DFT results

- RbAg$_4$Cl$_7$ (Immm, #71): r²SCAN+rVV10 L* value 29, CIELAB a* 33, color parameter b* 22, colour coordinate C* (CIELAB) 40